Calculated properties

According to r2SCAN, the point defect Ti_{Al} in rhombohedral AlF3 (remark: this charge state isn't settled) has a d_min(Ti–F), q = +1 of 1.87 Å, a Ti off-site displacement, q = +1 of 0.00 Å, a d_min(Ti–F), q = 0 of 1.94 Å, a Ti off-site displacement, q = 0 of 0.00 Å, a d_min(Ti–F), q = -1 of 2.06 Å and a Ti off-site displacement, q = -1 of 0.00 Å.